Sn2ZrTiO4S2 [I4mm] was studied in MACE-MPA-0 (machine-learned potential), where its stiffness matrix element C44 equals 20.69 GPa.
LiBi6Se8 [R-3] was studied in GFN1-xTB (tight binding), where its stiffness matrix element C44 equals 6.69 GPa, its Poisson's ratio ν_H in the Hill approximation equals 0.373, its aggregate compressional wave velocity V_P equals 3.197 km/s, its isotropic aggregate V_S equals 1.441 km/s and its θ_D from the mean sound velocity equals 165.6 K.
Within SevenNet-l3i5 (machine-learned potential), Co3SeSn2S [R3m] is found to have a stiffness matrix element C44 of 20.03 GPa.
Within PET-MAD-S 1.6 (machine-learned potential), ZnCd3SeTe3 [R3m] is found to have a stiffness matrix element C44 of 10.35 GPa, a Poisson's ratio ν_H in the Hill approximation of 0.349, an aggregate compressional wave velocity V_P of 3.265 km/s, an isotropic aggregate V_S of 1.573 km/s and a θ_D from the mean sound velocity of 166.0 K.
ScInGa2O6 [R3] was studied in SevenNet-l3i5 (machine-learned potential), where its stiffness matrix element C44 equals 65.08 GPa, its Poisson's ratio ν_H in the Hill approximation equals 0.322, its aggregate compressional wave velocity V_P equals 6.878 km/s, its isotropic aggregate V_S equals 3.522 km/s and its θ_D from the mean sound velocity equals 523.1 K.
Within PET-OMat-S (machine-learned potential), ordered Ta0.5Nb0.5N [P-6] is found to have a stiffness matrix element C44 of 182.8 GPa.
Al [Fm-3m] (started as fcc) was studied in LDA, where its stiffness matrix element C44 equals 32.23 GPa. Experiment gives it a C44 of 28.3 GPa (fcc, single crystal).
Within PET-OMat-S (machine-learned potential), TaFeBa2O6 [P4/mmm] (remark: not the ground state) is found to have a stiffness matrix element C44 of 96.51 GPa, a Poisson's ratio ν_H in the Hill approximation of 0.235, an aggregate compressional wave velocity V_P of 6.035 km/s, an isotropic aggregate V_S of 3.551 km/s and a θ_D from the mean sound velocity of 487.5 K.
Within MACE-MPA-0 (machine-learned potential), EuZnS2 [R-3m] is found to have a stiffness matrix element C44 of 24.25 GPa, a Poisson's ratio ν_H in the Hill approximation of 0.391, an aggregate compressional wave velocity V_P of 3.903 km/s, an isotropic aggregate V_S of 1.649 km/s and a θ_D from the mean sound velocity of 201.4 K.
Within PBEsol, fluorite-type NbH2 [Fm-3m] is found to have a stiffness matrix element C44 of 91.86 GPa, a Poisson's ratio ν_H in the Hill approximation of 0.311, an aggregate compressional wave velocity V_P of 6.667 km/s, an isotropic aggregate V_S of 3.495 km/s and a θ_D from the mean sound velocity of 590.2 K.
Within PET-OMat-S (machine-learned potential), Mn2CO [R-3m] is found to have a stiffness matrix element C44 of 54.40 GPa, a Poisson's ratio ν_H in the Hill approximation of 0.292, an aggregate compressional wave velocity V_P of 5.777 km/s, an isotropic aggregate V_S of 3.128 km/s and a θ_D from the mean sound velocity of 476.4 K.
Within MACE-MPA-0 (machine-learned potential), BiVLi2O6 [R3] is found to have a stiffness matrix element C44 of 18.85 GPa, a Poisson's ratio ν_H in the Hill approximation of 0.307, an aggregate compressional wave velocity V_P of 4.607 km/s, an isotropic aggregate V_S of 2.430 km/s and a θ_D from the mean sound velocity of 360.0 K.